First-principles data

At the r2SCAN molecular dynamics level, a lattice Si atom given an initial recoil energy in ordered Si$_{0.5}$Ge$_{0.5}$ (F-43m, #216) (primary knock-on atom with 4 bonds to Ge, directed along [-1 0.15 0.55], 46° from head-on with a bonded neighbor, aimed 1.1 Å wide of the Ge atom 4.5 Å ahead, 144-atom system at 0 K) (remark: not checked against measurements; may depend on the cell's size, as an interstitial ended nearer an image of its vacancy; the damage lies in a narrow window, as a stronger kick left none; from the kinematics of one head-on collision with a free atom) shows a lowest H ion impact energy that can deliver the threshold recoil for any residual damage of 212 eV, a lowest He ion impact energy that can deliver the threshold recoil for any residual damage of 65.0 eV, a lowest B ion impact energy that can deliver the threshold recoil for any residual damage of 35.4 eV, a lowest F ion impact energy that can deliver the threshold recoil for any residual damage of 29.5 eV, a lowest Ar ion impact energy that can deliver the threshold recoil for any residual damage of 29.3 eV and a lowest As ion impact energy that can deliver the threshold recoil for any residual damage of 35.8 eV.

According to r2SCAN molecular dynamics, a lattice S atom given an initial recoil energy in MoS$_{2}$ (2H phase, Mo coordination 3, 150 atoms, 0 K, r2SCAN+rVV10 a and c, Miller-Bravais recoil direction [-1 0.04 0.96 0.42], 4° from the nearest bond, impact parameter 0.2 Å relative to the Mo atom 2.4 Å ahead) (remark: not checked against measurements; from the kinematics of one head-on collision with a free atom) has a lowest H ion impact energy that can deliver the threshold recoil for any residual damage of 200 eV, a lowest He ion impact energy that can deliver the threshold recoil for any residual damage of 60.0 eV, a lowest B ion impact energy that can deliver the threshold recoil for any residual damage of 31.4 eV, a lowest F ion impact energy that can deliver the threshold recoil for any residual damage of 25.4 eV, a lowest Ar ion impact energy that can deliver the threshold recoil for any residual damage of 24.0 eV and a lowest As ion impact energy that can deliver the threshold recoil for any residual damage of 28.2 eV.